With DD-PBE0 on HSE06 geometries, we obtain for B-site Cr (Cr_B) in c-BN (charge +1, spin 1, about Td symmetry, nucleus: Cr with 4 N at 1.77 Å, part of the defect and with the most spin) (remark: transition-metal guests' couplings missed their lab check; the orbital term is left out, and may be large) an isotropic ⁵³Cr hyperfine coupling a of 14.4 MHz and an axial ⁵³Cr hyperfine coupling b (A∥ = a + 2b) of 0.00 MHz.
Calculations on a Ga atom (neighbours O at 1.82, 1.83, 1.84 and 1.93 Å; nearest metal Ga at 3.05 Å; 2.35 Å from the defect) at an O vacancy (charge +2; the missing O was bonded to 2 Ga and 1 Zn; nearest metals Ga at 1.6 Å, Ga at 2.4 Å, Zn at 2.8 Å, Ga at 3.4 Å and Ga at 3.6 Å) in amorphous ternary oxide containing gallium and zinc in a mole ratio of 5 to 1 with HSE06 on r2SCAN geometries (remark: such values missed their lab check; a learned potential made the glass) yield a quadrupole coupling C_Q of ⁷¹Ga of 23.3 MHz and a field-gradient asymmetry η of 0.44.
With optB88-vdW//rev-vdW-DF2, we obtain for SiBr3N(CH3)2(ads) → SiBr2N(CH3)2(ads) + Br(ads) on Si-terminated Mo5Si3(110) (remark: not checked against measurements) a reaction energy (each species adsorbed separately) of -1.79 eV.
Calculations on the reaction O-H* + O-AlBr2* → (O)2AlBr* + HBr (later ligand exchange; following O-H* + AlBr3 → O-AlBr2* + HBr; the grafted Al is bonded to one O and one OH of the surface) on amorphous SiO2 with 4.1 OH/nm² (slab model with a 1.45 nm² lateral cell) with ωB97M-V//r2SCAN+rVV10 with a CCSD(T) cluster correction (remark: not checked against measurements; one patch of a glass that a learned potential made; other bonds change too) yield a reaction energy (to the separated products) of 1.76 eV, a reaction energy (to the adsorbed products, before desorption) of 1.06 eV and a desorption energy of the gaseous product of 0.69 eV.
Calculations on *Ir(CH2CHCH2)(CO)3 → *Ir(CH2CHCH)(CO)3 + *H on Ir(211) predosed with hydrogen to 5.5 atoms nm⁻² (slab area 1.82 × 10⁻¹⁴ cm² per cell) with harmonic transition-state theory on rev-vdW-DF2 (remark: this method missed its lab check on clean surfaces' barriers; may be too fast, as any rise to the separated fragments isn't counted) yield a log10 of the reaction probability per collision from the gas (300 °C, if the layer doesn't block it) of 0.0.
Calculations on sphalerite-type AlN with Mg and Ge occupying 16.7% and 16.7% of the cation sublattice, respectively (no applied stress, one SQS realization with cell contents Al32Mg8Ge8N48) with GGA-PBEsol (remark: not checked against measurements) yield an energy relative to the wurtzite phase of 19.6 meV per formula unit.
Calculations on a Ga atom (bonded to 4 O; 3.39 Å from the defect) at an O vacancy (charge +2; the missing O was bonded to 2 In and 1 Ga; nearest metals Ga at 2.1 Å, In at 2.2 Å, In at 2.4 Å, Ga at 2.9 Å and Ga at 3.4 Å) in amorphous ternary oxide containing indium and gallium in a mole ratio of 1 to 2 with r²SCAN (remark: such values missed their lab check; a learned potential made the glass) yield a quadrupole coupling C_Q of ⁷¹Ga of 20.7 MHz and a field-gradient asymmetry η of 0.31.
With LDA on r2SCAN+rVV10 geometries, we obtain for a t-HfO2 (101) slab in vacuum (P42/nmc, 5 cation layers) (Miller indices refer to a 3.6 × 3.6 × 5.2 Å cell, 1 O per 45 Å² cell on each surface replaced by 2 Cl each) (remark: not checked against measurements; the bare film is only metastable) an energy change from the bare film (per O replaced by 2 Cl, taking up HCl and giving off H2O, negative if favorable) of -2.295 eV.
With r²SCAN, we obtain for a Ga atom (bonded to 4 O; to 5 O without the defect; 3.78 Å from the defect) at interstitial H (charge -1; as a hydroxyl; nearest metals Ga at 2.3 Å, Zn at 2.5 Å, In at 2.6 Å, Ga at 3.1 Å and In at 3.1 Å) in non-crystalline In–Ga–Zn oxide with [In]:[Ga]:[Zn] = 2:3:1 (remark: not checked against measurements; a learned potential made the glass; metals trap two of the electrons, and in HSE06 such forms are almost never as stable as charge +1; includes a lasting rearrangement of the glass; without the cell's charged background, about 0.2 eV higher per unit of positive charge; with the core hole its sign may differ) an initial-state Ga 1s binding-energy shift (relative to its element's mean in the defect-free film) of 0.03 eV and an initial-state Ga 1s binding-energy shift (relative to the same atom without the defect) of -0.06 eV.
With r2SCAN with semicore states, we obtain for an In atom (bonded to 6 O at 2.07 to 2.38 Å) in amorphous ternary oxide containing indium and gallium in a mole ratio of 1 to 1 (pristine structure from quench run 7) (remark: such values missed their lab check, which had only other elements; a learned potential made the glass) a quadrupole coupling C_Q of ¹¹⁵In of -162 MHz.
Calculations on CHOH on aluminum-terminated D0₂₃-structured ZrAl3(110) with rev-vdW-DF2 (remark: this method missed its lab check) yield a formation energy (against CH4(g), H2O(g) and H2(g)) of 1.61 eV.
With r2SCAN ΔSCF, we obtain for an O atom (neighbours Ga at 1.88 Å (which has 4 O), Ga at 1.88 Å (4 O), Ga at 2.03 Å (5 O); 3.34 Å from the defect) at an O vacancy (charge 0; the missing O was bonded to 2 Ga and 2 Zn; nearest metals Zn at 2.1 Å, Ga at 2.2 Å, Ga at 2.2 Å, Zn at 2.3 Å and Ga at 3.5 Å) in amorphous Ga-Zn oxide (Ga:Zn = 2:1) (remark: not checked against measurements; a learned potential made the glass) a core-level O 1s binding-energy shift (relative to its element's mean in the defect-free film) of 0.05 eV.
With ωB97X-D3(BJ), we obtain for the product complex of the gas-phase oxygen transfer NbHCp2 + N2O → NbH(O)Cp2 + N2 (triplet state) an entropy at 298 K and 1 bar relative to the separated reactants of -102.8 J/(mol K), a total Hirshfeld charge on the first reactant's atoms of 0.31 e and a net spin population on the first reactant's atoms of 0.99.
With rev-vdW-DF2//r2SCAN+rVV10, we obtain for the etch step *RuCl + *Cl → RuCl2(g) (the Ru is an adatom, and takes Cl from the terrace) on RuAl(110) with a terrace Cl coverage of 4.0 nm⁻² (periodic surface cell, 1.00 nm² in area) (remark: not checked against measurements; its electronic state is in doubt; r2SCAN+rVV10's magnetism here may be an artefact; the open-shell product is less sure; the product is barely a minimum) a desorption energy of the gaseous product of 4.36 eV.
With DD-r2SCAN, we obtain for interstitial Ta in wurtzite GaN (space group P63mc) (net spin 1 μB at charge +4 and 0 μB at charge +3, in a metastable form at charge +4) (remark: the same atoms are lower as another defect; an unsure charge correction; such values missed their lab check) a relaxation energy (charge +4, from the geometry of charge +3) of 0.73 eV, a Huang Rhys factor (charge +4, from the geometry of charge +3) of 23, an effective phonon energy (charge +4, along the +4/+3 configuration coordinate) of 27 meV, a relaxation energy (charge +3, from the geometry of charge +4) of 0.79 eV, a Huang Rhys factor (charge +3, from the geometry of charge +4) of 25 and an effective phonon energy (charge +3, along the +4/+3 configuration coordinate) of 28 meV.
Calculations on a surface Ga atom (bonded to 3 As, and to S of the adsorbate; 0.6 Å below the adsorbate-free surface's top heavy atom) beside intact adsorbed H2S on clean In0.5Ga0.5As(110) surface (adsorption density 0.69 nm⁻²) with r2SCAN on r2SCAN+rVV10 geometries (remark: the alloy is an ordered stand-in) yield a Bader charge of Ga (ground state) of 0.74 e and a Bader charge of Ga (with the core hole, counting its charge) of 0.67 e.
With HSE06 ΔSCF on r2SCAN+rVV10 geometries, we obtain for a Si atom (in H8NSi3; bonded to 3 H and N; one of 2 alike) of reacted trisilylamine (split into ClH8NSi3 (with Cl from the slab, with no bond to the surface) and H (on Ge)) on Si0.5Ge0.5(100)-(2×1), with one Cl on each dimer atom (coverage 0.82 per nm²) (remark: not checked against measurements; one random arrangement of the alloy; other products may be lower) a core-level Si 2p3/2 binding-energy shift (relative to Si bonded to 3 H and N in gaseous SiH3(NSi2H6)) of -0.85 eV.
Calculations on GaSb (space group F-43m) (under equibiaxial tensile strain in the (111) plane, relaxed along the normal) with HSE06 on r2SCAN geometries (remark: not checked against measurements) yield an ideal biaxial strength (estimated at r2SCAN's peak strain) of 9.58 GPa.
With CCSD(T) with measured sublimation enthalpies and rev-vdW-DF2's formation energy of the solid, we obtain for the conversion of MoBr4(g) and 10/3 SiH3N(CH3)2(g) into MoSi2(s), 4/3 SiHBr3(g), 10/3 CH3NCH2(g) and 6 H2(g) a reaction enthalpy at 298 K of -0.61 eV.
Calculations on an O vacancy near the interface of HfO2 on Si(001) (1.1 Å into the amorphous HfO2 from interface 1, the upper (001) face of Si against HfO2, total charge 0, reaction: the O vacancy + H2 → 2 H on its cations) with r²SCAN (remark: one path at one site in one model; the bonds that change differ from those named; the reactants have a lower arrangement; not checked against measurements) yield a reaction energy (final less initial state) of -0.50 eV.
Calculations on the removal of one surface atom as CI4(g) on 4H-SiC(0001)–H (one H per topmost Si) after I substitution at 12.2 sites per nm² (periodic surface cell, 0.98 nm² in area) with HSE06//r2SCAN+rVV10 (remark: not checked against measurements; a rebuilt layer, which a real surface needn't reach; an upper bound; on the hexagonally stacked one of this polytype's two terraces) yield a removal energy (at the easiest site found, with any ligands taken from the surface) of 2.95 eV.
Calculations on the reaction SiH2Cl2 → SiH2Cl* + Cl* (dissociative adsorption) on bare TiN(100) (1.16 nm² cell) with rev-vdW-DF2//r2SCAN+rVV10 (remark: not checked against measurements) yield an adsorption energy before reaction (negative if bound) of -1.49 eV.
Calculations on Ta dopant on the Si lattice site at the Shockley partial with 90° between its line and Burgers vector in Si (space group Fd-3m) (Burgers vector 1/6⟨112⟩, line along ⟨110⟩, glide plane (111), core structure: glide set, with the double-period reconstruction, one defect per 15.4 Å of line) with HSE06 on r2SCAN geometries (remark: the same calculation in r2SCAN missed its lab check) yield a binding energy to the dislocation (positive if they attract, Fermi level 0.09 eV above the valence band) of 1.37 eV and a binding energy to the dislocation (positive if they attract, Fermi level 0.97 eV above the valence band) of 1.42 eV.
Calculations on Ga_Hf point defect close to the interface of amorphous HfO2 on amorphous In3GaZn2O8 (interface 2, depth 5.8 Å into a-HfO2, 6 oxygen neighbors) with HISS (remark: one site in one model; a metastable level in HSE06; involves a charge at which the stack's own anions bond to each other; the same calculation in HSE06 missed its lab check) yield a transition level above valence band of amorphous In3GaZn2O8 (+1/0) of 2.12 eV.
With r²SCAN, we obtain for an In atom (with a share of the trapped electrons; neighbours O at 2.16, 2.19, 2.48 and 2.56 Å; nearest metal Ga at 2.61 Å; 1.82 Å from the defect) at an O vacancy with one H 3.2 Å away (charge -1; as H on metal; the missing O was bonded to 3 Ga; the metals nearest to the vacant site are Ga at 1.6 Å, In at 1.8 Å, Ga at 2.1 Å, Ga at 3.1 Å and Ga at 3.4 Å) in amorphous ternary oxide containing indium and gallium in a mole ratio of 1 to 5 (remark: a learned potential made the glass; metals trap two of the electrons, and in HSE06 such forms are almost never as stable as charge +1) a gain of s electrons in the atom's sphere (relative to the same atom without the defect) of 0.25.
With RPBE on r2SCAN geometries, we obtain for Ge migration by the vacancy mechanism in TaN (space group P-6m2) (on N's site, paired with a vacancy of N) (remark: not checked against measurements; may not be converged with the cell's size) a solute-vacancy binding energy (positive if they attract) of 0.49 eV.
Calculations on the gas-phase reaction Ta(CH3)Cl4 + HCl → TaCl5 + CH4 with ωB97X-D3(BJ) yield a Ta-Cl distance (new bond in the first product) of 2.27 Å, a Ta-Cl Mayer bond order (new bond in the first product) of 1.22, a Hirshfeld charge on the Ta in the first product of 0.61 e, a H-C distance (new bond in the second product) of 1.10 Å and a H-C Mayer bond order (new bond in the second product) of 1.00.
With ωB97M-V/SMD//B3LYP-D4, we obtain for the second intermediate in the aqueous cleavage of the Hf-O bond of Hf(OH)F2-OHf(OH)3 (a cluster model of HfO2) by HF with H3O⁺ (3 further explicit waters, etchant at 1 mol/L, its parts already together, a path on which the metal first binds the new group; at this point: with the bond whole and a new group other than water on the metal) a Hf-O Wiberg bond order (bond to the leaving group) of 0.49, an intrinsic atomic orbital charge on the central Hf of 1.91 e and an intrinsic atomic orbital charge on the leaving O of -0.81 e.
With r2SCAN on r2SCAN+rVV10 geometries, we obtain for a Si atom (in Cl2Si; bonded to 2 Cl, and to 3 O of the surface) of the adsorbed product of the step SiCl3* → SiCl2* + Cl* (earlier: Si2Cl6 dissociates at its bond to SiCl3; SiCl3 = trichlorosilyl) on bare (0001) surface of α-Al2O3 (adsorption density 0.73 nm⁻²) (remark: the product may have lower forms; less sure, as electrons probably drifted into a level that the hole pulls down) a Bader charge of Si (with the core hole, counting its charge) of 2.75 e and an adsorbate's gain of Bader electrons with the core hole (which overstates the charge transfer) of 0.53.
Calculations on a Si atom (in F3Si; bonded to 3 F, and to O of the surface) of reacted SiF4 (split into F3Si (on O and Ti) and F (on Ti)) on bare anatase TiO2(101) (coverage 0.86 per nm²) with PBEsol ΔSCF on r2SCAN+rVV10 geometries (remark: not checked against measurements; other products may be lower) yield a core-level Si 2p3/2 binding-energy shift (relative to Si bonded to 4 F in gaseous SiF4) of -2.46 eV.
Calculations on the homogeneous gas reaction in which TiI4 and In(CH3)3 swap ligands to yield Ti(CH3)I3 and In(CH3)2I with ωB97X-D3(BJ) yield a reaction entropy at 298 K and 1 bar of 11.6 J/(mol K) and a zero-point contribution to the reaction enthalpy of 0.4 kJ/mol.
With HSE, we obtain for an Y–F defect pair (Y_Hf–F_O) in ordered Hf0.5Zr0.5O2 (space group Pc) (polar orthorhombic phase, Hf and Zr in alternate (001) planes, charge +1, spin 1/2, on the O site with 2 Hf and 1 Zr at a mean 2.11 Å, about C1 symmetry, nucleus: O with 2 Zr at 2.09 to 2.16 Å and 1 Hf at 2.16 Å, 2.73 Å from the atom with the most spin) (remark: a lower, rearranged state exists) a net p spin on the atom (in its PAW sphere) of 0.033 electrons.